Calculated properties

With an optimally tuned hybrid (PBE-based), we obtain for Y2O3 (R-3c) an optimally tuned short-range exact-exchange fraction of 27.2 % and a mean-square spread of the Wannier orbital chosen for optimal tuning of 1.16 Å². Calculations on Be2F17H4Li2Lu3NNa (R3, No. 146) with an optimally tuned hybrid (PBE-based) yield an optimally tuned short-range exact-exchange fraction of 46.0 % and a mean-square spread of the Wannier orbital chosen for optimal tuning of 0.59 Å². Calculations on HgCdS2 (I-42d) with an optimally tuned hybrid (PBE-based) yield an optimally tuned short-range exact-exchange fraction of 26.8 % and a mean-square spread of the Wannier orbital chosen for optimal tuning of 3.30 Å².